With r2SCAN, we obtain for S on O's site in alpha-Al2O3 in R-3c (neutral) a S-Al bond length (2 nearest Al atoms) of 2.09 angstrom, a radial force constant kr between S and each of its 2 nearest Al neighbours of 16.3 eV/Å², a sulfur–aluminum separation for the 3rd to 4th closest neighbouring aluminum atoms of 2.18 angstrom and a spring constant for stretching between sulfur and the 3rd to 4th closest aluminum atoms of 10.7 eV/Å².
With r2SCAN, we obtain for S_N in wurtzite aluminium nitride (defect charge of +1) a S-Al bond length (3 nearest Al atoms) of 2.20 angstrom, a radial force constant kr between S and each of its 3 nearest Al neighbours of 9.8 eV/Å², a distance between S and its 4th closest Al neighbour of 2.26 angstrom and a S–Al stretching force constant for the 4th nearest Al atom of 6.9 eV/Å².